Simulation summary

Compound & Space group & Functional & Calculated VBM–CBM gap [eV] \\
\hline
Hf₂O₈TiZr & No. 111 & GGA-PBEsol & 3.39 \\